Simulation summary

amorphous mixed oxide of indium, gallium and zinc in the atomic proportions 2:3:1, O atom (of those within 4 Å) whose 1s level changes most at an O vacancy (charge +2)
functional: r2SCAN
remark: such values missed their lab check; a learned potential made the glass; some sites include a lasting rearrangement of the glass
¹⁷O NMR quadrupolar coupling magnitude abs(C_Q), averaged over 7 sites: 4.26 MHz
lowest absolute value of C_Q(¹⁷O) across 7 sites: 2.95 MHz
¹⁷O C_Q magnitude (max of 7 sites): 5.51 MHz
SD (1σ) of abs(C_Q) for ¹⁷O over 7 sites: 0.99 MHz

diamond cubic Si in Fd-3m, Fe on Si's site, charge -1, 1 unpaired electron, no free-carrier scattering, 1e20 defects/cm³
functional: HSE06 (partly with r2SCAN force constants) + T-matrix and Boltzmann transport
remark: the same calculation in r2SCAN missed its lab check on dopants that give free carriers; leaves out scattering by the defect's spin or reorientation; rough, as its electronic state depends on the k-points
mean rate of pure mass-difference scattering of phonons by defects at 1 THz: 0.027 ns⁻¹
mean rate of pure mass-difference scattering of phonons by defects at 1.5 THz: 0.15 ns⁻¹
mean rate of pure mass-difference scattering of phonons by defects at 2 THz: 0.60 ns⁻¹
mean rate of pure mass-difference scattering of phonons by defects at 3 THz: 8.0 ns⁻¹
mean rate of pure mass-difference scattering of phonons by defects at 4 THz: 42 ns⁻¹
mean rate of pure mass-difference scattering of phonons by defects at 6 THz: 24 ns⁻¹